Calculated properties

| Formula | Symmetry | Method | Result |
|---|---|---|---|
| PdPt$_9$Al$_2$ | P4/mmm | DFT (r2SCAN) | imaginary dielectric function ε$_2$ (interband only) at 0.5 eV 120; imaginary dielectric function ε$_2$ (interband only) at 0.75 eV 79; imaginary dielectric function ε$_2$ (interband only) at 1 eV 47; imaginary dielectric function ε$_2$ (interband only) at 1.25 eV 39; imaginary dielectric function ε$_2$ (interband only) at 1.5 eV 33; imaginary dielectric function ε$_2$ (interband only) at 2 eV 26 |
| FePtAl | Cmcm | DFT (r2SCAN) | imaginary dielectric function ε$_2$ (interband only) at 0.5 eV 34; imaginary dielectric function ε$_2$ (interband only) at 0.75 eV 29; imaginary dielectric function ε$_2$ (interband only) at 1 eV 28; imaginary dielectric function ε$_2$ (interband only) at 1.25 eV 26; imaginary dielectric function ε$_2$ (interband only) at 1.5 eV 25; imaginary dielectric function ε$_2$ (interband only) at 2 eV 17 |
| AuSc$_3$N$_2$ | P6$_3$/mmc | DFT (r2SCAN) | imaginary dielectric function ε$_2$ (interband only) at 3 eV 4.0; imaginary dielectric function ε$_2$ (interband only) at 5 eV 6.7 |
| Mg$_8$Ni$_2$Pt | C2/m | DFT (r2SCAN) | imaginary dielectric function ε$_2$ (interband only) at 0.5 eV 65; imaginary dielectric function ε$_2$ (interband only) at 0.75 eV 55; imaginary dielectric function ε$_2$ (interband only) at 1 eV 34; imaginary dielectric function ε$_2$ (interband only) at 1.25 eV 21; imaginary dielectric function ε$_2$ (interband only) at 1.5 eV 20; imaginary dielectric function ε$_2$ (interband only) at 2 eV 21 |
| Y$_2$Zn$_7$Al | P$\bar{4}$m2 | DFT (r2SCAN) | imaginary dielectric function ε$_2$ (interband only) at 3 eV 14; imaginary dielectric function ε$_2$ (interband only) at 5 eV 7.3 |
| TaCrIr$_2$ | I4/mmm | DFT (r2SCAN) | imaginary dielectric function ε$_2$ (interband only) at 3 eV 25; imaginary dielectric function ε$_2$ (interband only) at 5 eV 14 |
| SrMgAu | P$\bar{6}$2m | DFT (r2SCAN) | imaginary dielectric function ε$_2$ (interband only) at 3 eV 4.2; imaginary dielectric function ε$_2$ (interband only) at 5 eV 5.1 |
| Ag$_8$Zn$_2$Sn | C2/m | DFT (r2SCAN) | imaginary dielectric function ε$_2$ (interband only) at 3 eV 6.7; imaginary dielectric function ε$_2$ (interband only) at 5 eV 3.3 |
| CuSc$_2$SeS$_3$ | R$\bar{3}$m | DFT (r2SCAN) | imaginary dielectric function ε$_2$ (interband only) at 0.5 eV 31; imaginary dielectric function ε$_2$ (interband only) at 0.75 eV 12; imaginary dielectric function ε$_2$ (interband only) at 1 eV 4.3; imaginary dielectric function ε$_2$ (interband only) at 1.25 eV 0.95; imaginary dielectric function ε$_2$ (interband only) at 1.5 eV 1.3; imaginary dielectric function ε$_2$ (interband only) at 2 eV 1.1 |
| HfMo$_2$ | P6$_3$/mmc | DFT (r2SCAN) | imaginary dielectric function ε$_2$ (interband only) at 3 eV 21; imaginary dielectric function ε$_2$ (interband only) at 5 eV 11 |
| Ta$_5$Mo$_4$Rh | P4/mmm | DFT (r2SCAN) | imaginary dielectric function ε$_2$ (interband only) at 3 eV 18; imaginary dielectric function ε$_2$ (interband only) at 5 eV 17 |
| Y2RuAg | P4/mmm | DFT (r2SCAN) | imaginary dielectric function ε$_2$ (interband only) at 0.5 eV 15; imaginary dielectric function ε$_2$ (interband only) at 0.75 eV 21; imaginary dielectric function ε$_2$ (interband only) at 1 eV 37; imaginary dielectric function ε$_2$ (interband only) at 1.25 eV 33; imaginary dielectric function ε$_2$ (interband only) at 1.5 eV 19; imaginary dielectric function ε$_2$ (interband only) at 2 eV 14 |